First-principles data

GW (G₀W₀@PBE) run on K3ClI2 [P-3m1, No. 164], +2.4% biaxial strain parallel to (11-20) finished: calculated smallest direct gap = 5.881 eV
r²SCAN+rVV10 run on Fe3InO6 [R3, No. 146], fixed Fe3GaO6 cell finished: calculated band gap = 1.38 eV
PW91 run on LaYAlScO6 [R3] finished: bulk modulus = 122 GPa
GGA-PBE run on Ce2CoAgIn [Pmc2_1, No. 26], +1% biaxial strain parallel to (100) finished: lattice constant a = 3.711 Å, lattice constant b = 7.794 Å, lattice constant c = 7.952 Å, density = 8.113 g/cm³, mean distance to the nearest neighbour = 2.745 Å, shortest distance from Co to its first shell of neighbours = 2.614 Å
PBE+D4 run on wurtzite CuI [P63mc] finished: shear modulus (Hill average) = 14.68 GPa, Young's modulus (Hill average) = 39.64 GPa, elastic constant C11 = 64.18 GPa, elastic constant C12 = 38.95 GPa, elastic constant C13 = 27.21 GPa
GGA-PBEsol run on ScBiFe2O6 [R3, No. 146], +1.5% biaxial strain parallel to (0001) finished: density of states within about 0.2 eV of the Fermi level = 0.523 states/eV per atom, spin polarisation near the Fermi level = -99.87 %, largest spin moment on one atom = 3.542 μB, energy relative to the unstrained cell = 4.299 meV/atom, mean in-plane stress, positive in tension = 4.359 GPa
GGA-PBE run on Mn3S4 [Fd-3m, No. 227], +2.4% biaxial strain parallel to (111) finished: density of states within about 0.4 eV of the Fermi level = 0.593 states/eV per atom, spin polarisation near the Fermi level = 62.22 %, largest spin moment on one atom = 3.775 μB
GGA-PBEsol run on GeSiO4 [P21], -0.8% uniaxial strain along [001] finished: volume = 14.6 Å³ per atom
GFN1-xTB (tight binding) run on In5BN6 [Cm, No. 8] (remark: without LO-TO splitting) finished: highest zone-center phonon frequency = 686 cm⁻¹
PBE0 run on ordered Cs0.5Rb0.5Cl [P-3m1, No. 164], ε_biax = +3% in the (0001) plane, all other strains zero finished: calculated band gap = 6.84 eV
GGA-PBE run on Ta2NbAsO10 [Pm, No. 6] finished: volume = 13.6 Å³ per atom
SevenNet-l3i5 (machine-learned potential) run on Ga3ScO6 [R3, No. 146] finished: elastic constant C44 = 64.83 GPa, Poisson's ratio (Hill average) = 0.323, longitudinal speed of sound in a polycrystal = 7.129 km/s, transverse speed of sound in a polycrystal = 3.647 km/s, elastic Debye temperature = 554.8 K
r2SCAN meta-GGA run on Zr3PtS8 [R-3m, No. 166], -3% biaxial strain parallel to (11-20) (remark: doubtful) finished: mean electron effective mass = 0.44 electron masses
DFT-LDA run on PbHgSeTe [R3m, No. 160] finished: volume = 36.3 Å³ per atom
GGA-PBE run on HgZnSiS4 [I-4, No. 82] finished: formation energy = -0.56 eV per atom
PBE0@PBE run on ordered Sn0.5Si0.5O2 [P2_1/c, No. 14], fixed SnGeO4 cell finished: calculated band gap = 3.37 eV
rev-vdW-DF2 run on TaW3S6Te2 [P3m1, No. 156], +1.5% [1-100] uniaxial strain (remark: doubtful) finished: density of states within about 0.4 eV of the Fermi level = 0.247 states/eV per atom
MACE-MPA-0+D3(BJ) (machine-learned potential) run on ordered MoS1.75Se0.25 [Cm, No. 8] finished: volume = 18.0 Å³ per atom
PET-OMat-S (machine-learned potential) run on Cr3Ge [Pm-3m] finished: formation energy = 0.11 eV per atom
GGA-PBE run on ordered NiGe0.25Si0.75 [R3, No. 146], +3% biaxial strain parallel to (10-10) finished: lattice constant c = 8.256 Å, density = 6.582 g/cm³, mean distance to the nearest neighbour = 2.386 Å, shortest distance from Ge to its first shell of neighbours = 2.471 Å, longest distance from Ge to its first shell of neighbours = 2.568 Å, strain normal to the (10-10) plane = -2.804 %
PET-OMAD-S (machine-learned potential) run on HfCo2 [Fd-3m] finished: lowest optical phonon at the zone centre (negative if imaginary) = 108.4 cm⁻¹
DFT-LDA run on WTiS2Te2 [P-6m2] finished: formation energy = -0.70 eV per atom
HSE06@PBE run on Sn3SeO6 [P-1, No. 2], +1.6% biaxial strain parallel to (001) finished: calculated band gap = 2.72 eV
GGA-PBEsol run on Co2Ni2Mn [R-3m] finished: net magnetic moment = 0.44 μB per atom